Formula	System	Functional	Remark	Result
H-terminated Ge(111) (one H per top Ge) with 14.4 O per nm² adsorbed	reaction 1/2 O2(g) → O(surface), 1.25 nm² cell	HSE06//r²SCAN+rVV10	r2SCAN+rVV10 missed its lab check on metals; a rebuilt layer, which a real surface needn't reach	mean differential reaction energy over the range from zero to this coverage -2.41 eV; avg. reaction energy, initial coverage 7.2 nm⁻², final coverage as stated -2.33 eV
silicon (100) surface, initially bare with p(2×2) buckled dimers, with 10.2 × 10¹⁴ S atoms/cm² adsorbed	reaction H2S(g) → S(surface) + H2(g), 1.18 nm² cell	RPBE//r²SCAN+rVV10	r2SCAN+rVV10 missed its lab check on metals; a rebuilt layer, which a real surface needn't reach	mean differential reaction energy over the range from zero to this coverage -0.98 eV
rearranged form of fluorinated α-Al2O3(1-102), with terminal F and bridging F, after replacing 2.5 O per nm² by 2 F each	reaction O(surface) + 2 HF(g) → 2 F(surface) + H2O(g), 1.22 nm² cell	r²SCAN+rVV10	not checked against measurements; a rebuilt layer, which a real surface needn't reach	mean differential reaction energy over the range from zero to this coverage -1.89 eV; avg. reaction energy, initial coverage 1.6 nm⁻², final coverage as stated -1.84 eV
I/4H-SiC(11-20) at 7.5 I per nm², starting from the bare surface	reaction HI(g) → I(surface) + 1/2 H2(g), 1.07 nm² cell	RPBE//r²SCAN+rVV10	r2SCAN+rVV10 missed its lab check on metals	mean differential reaction energy over the range from zero to this coverage -0.47 eV